Calculated properties

1. YAgV3O8 in P3m1: PBE+U V/N 12.4 Å^3/atom
2. CuWO3 in Pm-3m: DFT-PBEsol bulk modulus K 242 GPa
3. ordered WS0.75Se1.25 in Cm, Cm chemical order, 55% hetero-pairs: r²SCAN+rVV10 (remark: doubtful: it includes the strain energy of another functional's geometry) configurational energy relative to the ordered Cm structure containing 50% unlike pairs -0.571 meV atom⁻¹
4. cubic perovskite KNiF3, biaxially strained by +1.6% in the (001) plane, cell otherwise fixed: WC (remark: doubtful) computed bandgap 0.00 eV [experiment: unstrained KNiF3 (cubic perovskite, Pm-3m): band gap = 6.2 eV (approximate value)]